Calculated properties

Ga$_2$B$_3$N$_2$P$_3$ (Cm) by DFT-LDA → mean bond length at the Ga site for 3-fold coordination 2.163 Å